First-principles data

r2SCAN+rVV10 predicts that a surface Ta atom (bonded to H and 10 Ta, and to F of the adsorbate; level with the adsorbate-free surface's top heavy atom) beside reacted HF (split into F (on Ta) and H (on Ta)) on clean Ta(110) surface (at a coverage of 0.81/nm²) (remark: other products may be lower) has a bond length d(Ta-H) of 2.05 Å, a min. Ta-Ta bond distance of 2.79 Å, a maximum bond distance r_max(Ta–Ta) of 3.30 Å and a bond length between surface Ta and adsorbate F of 2.23 Å. rev-vdW-DF2 gives NbBr5* dissociation into NbBr4* and Br* on Si-terminated NbSi2(10-12) with 7.8 preadsorbed Cl atoms per nm² (supercell area of 1.53 nm²) (remark: this method missed its lab check on clean surfaces' barriers; the layer has a lower arrangement that the search missed; the surface itself rearranges; the layer rearranges into a higher form than its reference, and a lower one may exist; any barrier to entering the layer is left out) a transition-state energy relative to the gas-phase reactant of 0.11 eV. r2SCAN+rVV10 gives N-adsorbed Rh(100) (θ = 3.5 N/nm², initially adsorbate-free surface) (1.15 nm² supercell) (remark: its electronic state is in doubt) a N_broken (back bonds, per cell) of 0. HSE06 ΔSCF on r2SCAN+rVV10 geometries gives a Si atom (in Br3Si; bonded to 3 Br, and to 2 O of the surface) of reacted SiBr4 (split into Br3Si (on Hf and O) and Br (on Hf)) on monoclinic HfO2(-111) hydroxylated to 2.3 bridged and 2.3 terminal OH groups/nm² (at a coverage of 0.76/nm²) (remark: its lab check passed, but had no case like this; other products may be lower) a Si 2p3/2 core ionization energy (relative to the vacuum level of the surface with no adsorbate, calibrated using one experimental peak) of 108.27 eV. transition-state theory on r2SCAN+rVV10 gives the reaction Si-Si + H2S → Si-SH + H-Si of one molecule with one Si-Si bond in H12Si108 model of a-Si:H with 10% H (at one 2.45 Å bond picked for a low product, with the attacked Si bonded to 1 H and 3 Si, and the leaving Si to 4 Si at angles of 109°, 119° and 122° to the bond) (remark: not checked against measurements; a learned potential made the glass; other bonds change too; some cells of the glass have a lower form; may be several orders of magnitude too high; no tunnelling or back reaction) a decadic logarithm of the rate in s⁻¹, normalised per bond, with the dissolved molecules in equilibrium with 1 bar of gas at 25 °C of -14.8. rev-vdW-DF2 predicts that CHNH(ads) → CNH(ads) + H(ads) on RuAl(110) with mixed Al/Ru termination has a C-H bond length in the transition state (breaking bond) of 1.40 Å, a modulus of the imaginary harmonic frequency of the transition structure on a rigid slab of 595 cm-1, a net adsorbate charge at the transition state from Bader analysis of -0.48 e and a ΔZPE‡ (forward) of -0.21 eV. PBEsol ΔSCF on r2SCAN geometries gives an O atom (bonded to 3 Al at 1.73 to 1.82 Å; 2.8 Å from the defect's centre; 3.3 Å into the amorphous Al2O3 from the electrode's outer plane) at N on O's site (1.2 Å outside the electrode's outer plane) in a stack of amorphous Al2O3 between W(110) electrodes with 6.2 more O per nm² (remark: atoms' shifts narrowly missed their lab check; one small model of the interface; the stack has a lower, rebuilt form; the shift's zero is unsure by a few tenths of an eV) an O 1s XPS chemical shift from the mean binding energy 3–5.5 Å from the metal electrode in defect-free amorphous Al2O3 of -0.25 eV, an initial-state contribution to the O 1s core-level shift relative to the average line 3 to 5.5 Å from the metal in defect-free amorphous Al2O3 of -0.27 eV and a final-state contribution to the O 1s core-level shift relative to the average line 3 to 5.5 Å from the metal in defect-free amorphous Al2O3 of 0.02 eV. ωB97M-V/C-PCM//B3LYP-D4 gives the aqueous oxidation of the Si-Si bond of Si(OH)3-SiH2PH2 (a cluster model of phosphorus-doped silicon) by H2O2 (3 further explicit waters, etchant at 1 mol/L, multistep oxidation) (remark: this method missed its lab check) a ΔG(separated reactants → reactant complex) at 25 °C of 18.6 kJ/mol, an activation free energy ΔG‡ from the isolated reactants to TS1 at 25 °C (H transfer with formation of the Si-O bond) of 73.4 kJ/mol, a Gibbs free energy of the first intermediate (adduct) relative to the separated reactants at 25 °C of 73.8 kJ/mol, a Gibbs free energy of the second intermediate (adduct) relative to the separated reactants at 25 °C of 53.3 kJ/mol, a Gibbs energy of the third transition state relative to the separated reactants (Si-O forms, Si-Si breaks, O-O breaks and 2 H transfers, 25 °C) of 98.9 kJ/mol and a Gibbs free energy change from the separated reactants to the product complex at 25 °C of -539.5 kJ/mol. r²SCAN predicts that a Zn atom (bonded to 4 O; 3.81 Å from the defect) at an O vacancy (charge +2; the missing O was bonded to 2 Ga and 1 Zn; nearest metals Ga at 2.0 Å, Zn at 2.5 Å, Zn at 3.1 Å, Ga at 3.2 Å and Zn at 3.4 Å) in In-Ga-Zn oxide (amorphous, 1:3:6 metal atomic ratio) (remark: such values missed their lab check; a learned potential made the glass; includes a lasting rearrangement of the glass) has a ⁶⁷Zn quadrupole coupling constant (C_Q) of -21.7 MHz and an electric field gradient asymmetry parameter of 0.69. rev-vdW-DF2 predicts that the dissociation of adsorbed CCCH2CHC(O)O into adsorbed CCCH2CC(O)O and H on Ir(100) (remark: not checked against measurements) has a ΔEr (each adsorbed species calculated separately) of -0.23 eV. r²SCAN gives diffusion of interstitial helium in theta-Al2O3 (path: the lowest for long-range travel along one line, charge 0) (remark: not checked against measurements) a lowest principal value of the elastic dipole difference, saddle point minus orientation-averaged ground state (positive = expansive) of -1.6 eV, a middle eigenvalue of ΔP = P_saddle − ⟨P_ground state⟩, with ⟨ ⟩ the average over orientations (positive for lattice expansion) of 0.3 eV and a largest principal value of the saddle-point elastic dipole tensor relative to the orientationally averaged ground-state dipole tensor (positive for lattice expansion) of 9.9 eV. ωB97X-D3(BJ) predicts that the encounter complex of PtF6 and (CH3)3CNH2 in the gas-phase protolysis yielding Pt((CH3)3CNH)F5 and HF (total spin 1) has a Pt–F distance (bond broken in the reaction) of 1.97 Å, a Mayer bond order of the Pt–F bond broken in the reaction of 0.56, a H–N distance (bond broken in the reaction) of 1.06 Å, a Mayer bond order of the H–N bond broken in the reaction of 0.85, a Pt–N separation for the bond created by the reaction of 3.30 Å and a Mayer bond order for the platinum–nitrogen bond established in the course of the reaction of 0.02. ωB97M-V//ωB97X-D3(BJ) predicts that the gas-phase dissociative electron attachment e⁻ + BMe2(dmae) → BMe(dmae) + CH3⁻ (dmae: 2-dimethylaminoethoxo) (remark: not checked against measurements) has a thermodynamic threshold energy at 0 K of 4.15 eV. detailed balance with unit sticking on optB88-vdW//rev-vdW-DF2 gives SiI3CH3 surface species on a Mo5Si3(110) slab with silicon termination (remark: the same calculation in rev-vdW-DF2 missed its lab check on binding energies) a log10 of the desorption rate constant in s⁻¹ at 200 °C of 8.3, a log10 of the desorption rate constant in s⁻¹ at 300 °C of 9.8 and a log10 of the desorption rate constant in s⁻¹ at 400 °C of 10.9. binary-encounter-Bethe (BEB) theory on G0W0 levels//ωB97X-D3(BJ) predicts that gaseous ZnMe(NHMe) (name: methyl(methylamido)zinc) (remark: not checked against measurements) has a 70 eV total electron ionisation (EI) cross-section of 11.9 Å², a 100 eV total electron ionisation (EI) cross-section of 11.9 Å², a 200 eV total electron ionisation (EI) cross-section of 9.94 Å², a 500 eV total electron ionisation (EI) cross-section of 6.27 Å² and a 1000 eV total electron ionisation (EI) cross-section of 3.96 Å². transition-state theory on rev-vdW-DF2//r2SCAN+rVV10 predicts that the etch step *RuCl + *Cl → RuCl2(g) (the Ru is an adatom, and takes Cl from the terrace) on Cl-covered Ru(10-10) (1.1 Cl atoms per nm² on the terrace) (0.92 nm² supercell) (remark: not checked against measurements; its electronic state is in doubt; r2SCAN+rVV10's magnetism here may be an artefact; the products lie above the transition state; the saddle may be that of another motion) has a base-10 logarithm of the rate constant over the barrier, in s⁻¹, at 25 °C of 5.1, a base-10 logarithm of the rate constant over the barrier, in s⁻¹, at 250 °C of 8.4 and a base-10 logarithm of the rate constant over the barrier, in s⁻¹, at 600 °C of 10.1.